Computed values

| compound | symmetry | system | functional | remark | result |
|---|---|---|---|---|---|
| HgAs₂S₄ | C2, #5 | - | r²SCAN | the crystal is unstable | exothermicity of the O₂ uptake reaction 3.77 eV per molecule |
| RbNbO₃ (rubidium niobate) | Fd-3m, #227 | - | HSE06 | - | calculated E_gap 4.54 eV |
| Ni₂Sb₂Te₅ | P3m1, #156 | - | r2SCAN+rVV10 | - | E_f -0.16 eV atom⁻¹ |
| indium gallium antimonide InGa₃Sb₄ | P-43m, #215 | - | r2SCAN+rVV10 | - | ρ 5.62 g/cm3; energy above the convex hull of competing phases 14 meV/atom; E_coh 3.06 eV atom⁻¹ |
| iron vanadium oxide Fe₅V₄O₁₅ | C2/c, #15 | - | r2SCAN+U | - | atomic volume 12.2 Å3/atom |
| KBaCu₂Ti₂S₆ | Amm2, #38 | double counting: fixed, bands: r2scan, kelvin: 600 | r2SCAN+DMFT at 600 K with a fixed double counting, paramagnetic | - | paramagnetic DMFT band gap 0.0 eV; largest dynamically screened local magnetic moment along a single axis in the paramagnetic phase (DMFT) 0.41 μB; maximum root-mean-square z component of the instantaneous local moment in DMFT 1.48 μB |
| Zr₂N₂Te | P6₃/mmc, #194 | - | r2SCAN+rVV10 | - | E_f -1.71 eV atom⁻¹ |
| vanadium manganese carbide VMn₇C₂ | P4/mmm, #123 | - | r²SCAN | - | E_f -0.12 eV atom⁻¹ |
| Co-Ru-Be compound Co₂RuBe₃ | C2/m, #12 | (112)-oriented surface | r²SCAN | - | work function φ 4.39 eV |
| SrO₂ (strontium peroxide) | P6₃/mmc, #194 | (11-23)-oriented surface | r²SCAN | perhaps lowered by a distortion | γ_surf 0.46 J/m2 |
| Y₂NiSiO₆ | Pca2₁, #29 | - | r2SCAN+U | - | magnetic moment per atom 0.00 μB per atom |
| CoBrF | Pmn2₁, #31 | - | r2SCAN+rVV10 | - | magnetic moment per atom 0.00 μB per atom |